DFT results

the transition state for diffusion of O into the Pd(111) surface, the most weakly bound atom of an adsorbed layer of 10.1 O atoms/nm² (6 per cell), with the others left on the surface, between its most stable site up to 2.15 Å deep and that 2.15 to 4.3 Å deep; rev-vdW-DF2 (remark: the saddle leads to a state with another adatom moved); largest displacement of a host atom (in the cell, from all its O atoms together) 1.41 Å; strain energy of the host lattice (in the cell, from all its O atoms together) 3.93 eV
amorphous InGaZnO4 with 6.9 OH per nm², surface Ga atom (bonded to 3 O, and to N of the adsorbate; 1.2 Å below the adsorbate-free surface's top heavy atom) beside the adsorbed product of the step O-Ti(NMe2)3* + H2O → O-Ti(NMe2)2(OH)* + HNMe2 (earlier: Ti(NMe2)4 binds at O-H and loses NMe2 as HNMe2), coverage 0.86 per nm²; PBEsol ΔSCF on r2SCAN+rVV10 geometries (remark: its lab check passed, but had no case like this; one small patch, and a learned potential made the glass; the surface is metastable, as it has a lower form; its calibration, in a metal, may not carry over; the product may have lower forms); core-level Ga 2p3/2 binding energy (from the vacuum level of the adsorbate-free surface, calibrated to one measured line) 1121.75 eV
Hf(NEtMe)4 adsorbed on Ge(100)-(2×1), with one OH and one H on each dimer, and every OH on the same side of the row, adsorbed without dissociation, 0.39/nm²; r2SCAN+rVV10 (remark: at best metastable, as a reacted form is lower in r2SCAN+rVV10); net Bader charge on the adsorbate 0.05 e; vacuum level shift on adsorption 0.08 eV
alpha-quartz silicon(IV) oxide, Sn_{Si}–P_{Si}, charge 0, spin 1/2, about C1 symmetry, nucleus: O with 1 Si at 1.59 Å and 1 Sn at 1.96 Å, 1.96 Å from the atom with the most spin; DD-PBE0 on HSE06 geometries; isotropic ¹⁷O hyperfine coupling a -57.9 MHz; axial ¹⁷O hyperfine coupling b (A∥ = a + 2b) -8.37 MHz; quadrupole coupling eQVzz/h of ¹⁷O -5.00 MHz; net spin on the atom (in its Voronoi cell) 0.050 electrons
AuAl2 (gold dialuminide) [Fm-3m], Be_{Au} center, rich limits from the elemental reference phases or the onset of spontaneous vacancy formation, neglecting secondary compound phases; RPBE on r2SCAN geometries (remark: not checked against measurements); solution energy (Au-rich, Be from bulk Be) 1.65 eV; solution energy (Al-rich, Be from bulk Be) 0.39 eV
hydroxylated (010) face of beta-Ga2O3 bearing 5.8 terminal and 5.8 bridging OH groups per square nanometer, C atom (in C2H6GaO3; bonded to 3 H and Ga) of the adsorbed product of the step O-GaMe2* + O3 → O-GaMe(OOOMe)* (earlier: GaMe3 binds at O-H and loses Me as CH4), adsorbed at a surface density of 0.73 × 10¹⁴ per cm²; r2SCAN ΔSCF on r2SCAN+rVV10 geometries (remark: its lab check passed, but had no case like this; the product may have lower forms); core-level C 1s binding energy (from the vacuum level of the adsorbate-free surface, calibrated to one measured line) 289.49 eV
AlN(10-10) terminated by one NH2 per surface Al atom and one H per surface N atom, recoil ejection of H from the surface, outward normal impulse on an outermost hydrogen atom bound to 1 surface nitrogen atom, 0.93 nm² simulation cell at 0 K; r2SCAN+rVV10 on r2SCAN geometries (remark: not checked against measurements); frozen-atom removal energy (to take neutral H far away with every atom frozen) 5.01 eV
Si0.5Ge0.5(100) (2×1) reconstruction with one Cl on each atom of the dimers, etch step H(g) → H (on its neighbour Si), with the surface's Si-Si parted (the first reaction of H• near the Si-Si back bond of (*GeCl)(*Si)2SiCl), near the site: one Si atom starts bonded to Si at 2.36, Si at 2.36, Si at 2.39, Ge at 2.41 Å, 1.22 nm² cell; HSE06-D3(BJ)//r2SCAN+rVV10 (remark: not checked against measurements; one random arrangement of the alloy); adsorption energy before reaction (negative if bound) -0.02 eV; reaction energy (from the separated reactants to the product) -0.95 eV
4H-carborundum, V_{Si}–P_{Si}, 4H polytype, charge -3, Cs symmetry, local vibrational mode: the highest of 3 found about its light atoms, mainly a stretch of C-P; HSE06 at r2SCAN's lattice (remark: the defect has a further local mode, which wasn't calculated); harmonic wavenumber 1049 cm-1
amorphous Al3O3N, reaction Al-O + HBr → Al-Br + H-O of one molecule with one Al-O bond, at one 1.84 Å bond picked as typical, with the attacked Al bonded to 4 O and 1 N, and the leaving O to 3 Al at angles of 95° and 122° to the bond, with the molecule beside it, before it reacts; r2SCAN+rVV10 (remark: a learned potential made the glass; other bonds change too); Bader charge of the attacked Al 2.49 e; Bader charge of the leaving O -1.66 e; Bader charge of the molecule's Br -0.25 e; Bader charge of the transferred H 0.15 e
β-Si3N4(0001) with NH2 and NH coverages of 6.0 and 6.0 nm⁻², gain peak (mostly the antisymmetric C-H stretch of CH3 bonded to C) in the infrared difference spectrum (after less before, reacting groups only, field normal to the surface, 20 cm-1 line width) of the step N-H* + Si(nPr)(OMe)3 → N-Si(nPr)(OMe)2* + MeOH, computational cell 1.5 nm² in area; r2SCAN+rVV10 (remark: not checked against measurements; the product may have lower forms); infrared intensity gained (per cell, as that of one line of the same height) 46 km/mol
CaTiO3 in the perovskite structure with 1 Nd and 1 Al substituting for Ca and Ti, respectively, per 8 f.u., single-domain crystal at 0 K modeled by one zero-stress SQS, strain held fixed, space group P1, pseudocubic lattice constants a ≤ b ≤ c; DFT-PBEsol (remark: the same calculation in r2SCAN+rVV10 missed its lab check; the perovskite cell's tilts and polarity may come from its cation order; the cell is polar, so this may be a frozen ferroelectric's response; r2SCAN+rVV10 overestimates undoped CaTiO3's permittivity); permittivity between fields of ±1 MV/cm (along b) 135; polarization induced by 1 MV/cm (along b, in the stiffer sense) 11.79 μC/cm²; energy density stored at 1 MV/cm (along b, in the stiffer sense) 4.75 J/cm³; polarization induced by 1 MV/cm (along b, in the softer sense) 11.97 μC/cm²; energy density stored at 1 MV/cm (along b, in the softer sense) 4.73 J/cm³